Calculated properties

[rMS-RPBEl] Ta4C2SbAs (P-6m2), silicon substitutional on arsenic (SiAs), 1/4 substitution (remark: doubtful: it includes the strain energy of another functional's geometry): substitution energy = 0.54 eV